Simulation summary

Sn on Ga's site next to a vacancy of Ga in wurtzite GaN [P63mc] (charge -1, spin 1/2, about C1 symmetry, nucleus: Ga with 4 N at 1.95 Å, 3.48 Å from the atom with the most spin) was studied in PBEsol on HSE06 geometries (remark: the isotropic part lacks core polarization), where its isotropic hyperfine parameter a(⁶⁹Ga) equals -8.80 MHz and its dipolar hyperfine coupling T(⁶⁹Ga) (A∥ = A_iso + 2T) equals 0.41 MHz.